2H-AgGaO2 (P63/mmc), -2.4% biaxial strain in the (0001) plane
functional: DFT (PBE)
electron effective mass m*: 0.30 m_e

trigonal magnesium zirconium tin oxide (Mg3ZrSn2O9) (P-3m1, trigonal)
functional: r2SCAN meta-GGA
electron effective mass m*: 0.35 m_e

monoclinic platinum palladium fluoride (PtPdF8) (C2, monoclinic), +1% axial strain in the [100] direction
functional: DFT (PBE)
remark: doubtful: the k-points may have missed a band edge, or a crossing of bands
electron effective mass m*: 3.61 m_e

Li2CdZnP2 (R3m), -4.5% uniaxial strain along [1-100], other dimensions held
functional: DFT (PBE)
electron effective mass m*: 0.12 m_e

triclinic B2ClLaO4 (P-1, triclinic), under 12 GPa pressure
functional: DFT (PBEsol)
electron effective mass m*: 1.67 m_e

tetragonal strontium lead titanium oxide (SrPbTi2O6) (P4/mmm, tetragonal), +2% (001) biaxial strain, out-of-plane dimension fixed
functional: r2SCAN meta-GGA
remark: doubtful
electron effective mass m*: 0.70 m_e

trigonal copper gallium aluminum oxide (Cu2GaAlO4) (P-3m1, trigonal), +2% axial strain in the [0001] direction
functional: DFT (PBEsol)
electron effective mass m*: 0.51 m_e

hexagonal magnesium cadmium sulfide (MgCd2S3) (P6_3mc, hexagonal)
functional: DFT (PBE)
electron effective mass m*: 0.17 m_e

monoclinic Ge5Si9 (Cm, monoclinic)
functional: GFN1-xTB (tight binding)
remark: doubtful
electron effective mass m*: 0.35 m_e

AgBiCl4, sheet, +4% uniaxial strain along a shortest lattice vector
functional: DFT (PBE)
remark: doubtful
electron effective mass m*: 0.63 m_e

trigonal mercury zinc sulfide (HgZn3S4) (P3m1, trigonal), -1.5% isotropic strain within the (0001) plane
functional: DFT-LDA
electron effective mass m*: 0.11 m_e

monoclinic tungsten trioxide (P2_1/c, monoclinic), +1.6% isotropic strain within the (001) plane
functional: DFT (PBEsol)
remark: doubtful
electron effective mass m*: 0.34 m_e
experiment: unstrained WO3 (P21/c): electron mass = 0.9 m_e (298 K, approximate value)

Sr2ZrTiO6 (Fm-3m), -2% biaxial strain in the (111) plane
functional: r2SCAN meta-GGA
electron effective mass m*: 0.60 m_e

TiSiO4 (Pnc2)
functional: r2SCAN meta-GGA
electron effective mass m*: 2.34 m_e

orthorhombic C3PbSi2 (Imm2, orthorhombic)
functional: DFT (PBE)
electron effective mass m*: 0.31 m_e

monoclinic yttrium scandium gallium oxide (YScGa2O6) (P2_1/c, monoclinic), -3% isotropic strain within the (001) plane
functional: DFT-LDA
electron effective mass m*: 0.40 m_e

SnGeO4 (P2/c)
functional: WC
electron effective mass m*: 0.16 m_e

MoS3Se3W2, 2D sheet, in-plane strain: +3%, biaxial
functional: DFT (PBE)
electron effective mass m*: 0.36 m_e

W4S7Te (P3m1)
functional: PBE+D3(BJ)
electron effective mass m*: 0.45 m_e

orthorhombic mercury(I) tellurite (Pma2, orthorhombic)
functional: PBE+D4
electron effective mass m*: 0.69 m_e

monoclinic indium gallium phosphide (In3Ga5P8) (Pm, monoclinic)
functional: DFT (PBEsol)
electron effective mass m*: 0.13 m_e

tetragonal bismuth ferrite, +0.8% isotropic strain within the (001) plane
functional: rev-vdW-DF2
electron effective mass m*: 1.83 m_e

Ga2O3 (Pbcn), -1.2% biaxial strain in the (001) plane
functional: DFT (PBEsol)
electron effective mass m*: 0.22 m_e
experiment: Ga2O3 (β, C2/m): electron mass = 0.28 m_e (isotropic average, n-type, optical Hall effect)

In2O3 (P3121)
functional: DFT (PBEsol)
remark: doubtful: the gap is so narrow that the bands may be inverted
electron effective mass m*: 0.13 m_e
experiment: In2O3 (Ia-3): electron mass = 0.3 m_e (crystalline)

monoclinic lanthanum tantalate (P2/c, monoclinic), constrained to the YTaO4 lattice
functional: r2SCAN meta-GGA
electron effective mass m*: 1.50 m_e

rhombohedral scandium iron bismuth oxide (Sc2FeBiO6) (R3, rhombohedral)
functional: DFT (PBE)
remark: doubtful
electron effective mass m*: 4.12 m_e

orthorhombic Ga4S2SeTe (Fmm2, orthorhombic)
functional: r2SCAN meta-GGA
remark: doubtful: the gap is so narrow that the bands may be inverted
electron effective mass m*: 0.35 m_e

aluminum arsenide, +1% isotropic strain within the (001) plane
functional: DFT (PBE)
remark: doubtful: the result may have an error that comes from the set-up or the analysis
electron effective mass m*: 0.35 m_e
experiment: unstrained AlAs (F-43m): electron mass = 0.71 m_e (low temperature)

titanium dioxide(B), +3.6% axial strain in the [010] direction
functional: DFT-LDA
remark: doubtful
electron effective mass m*: 2.39 m_e
experiment: unstrained TiO2 (anatase, I41/amd): electron mass = 1 m_e (approximate)

wurtzite magnesium telluride (P6_3mc, hexagonal), -1% isotropic strain within the (0001) plane
functional: r2SCAN meta-GGA
electron effective mass m*: 0.20 m_e

tetragonal strontium hafnium zirconium oxide (Sr3HfZrO7) (I4mm, tetragonal)
functional: r2SCAN meta-GGA
electron effective mass m*: 0.54 m_e

orthorhombic BaO6SrTiZr (Pmmm, orthorhombic)
functional: r2SCAN meta-GGA
electron effective mass m*: 0.66 m_e